DFT results

According to r2SCAN meta-GGA, CaCuScTe₂Se in Cmcm has a mean Bader atomic volume of calcium of 14.8 Å³, a mean Bader atomic volume of copper of 14.6 Å³, a mean Bader atomic volume of scandium of 11.5 Å³, a mean Bader atomic volume of tellurium of 38.8 Å³ and a mean Bader atomic volume of selenium of 29.6 Å³. According to r2SCAN meta-GGA, Sc₆MgAg₅ in Immm has a mean Bader atomic volume of scandium of 12.8 Å³, a mean Bader atomic volume of magnesium of 11.0 Å³ and a mean Bader atomic volume of silver of 31.2 Å³.